Computed values

Formula	System	Functional	O-H bond length of the most positive H [Å]	Zero-point energy [kJ/mol]	Coordination number of Ce
aqueous [Ce(OH)(H2O)7]²⁺	dodecahedral, doublet	B3LYP-D4/C-PCM with no outer waters	0.970	461.0	8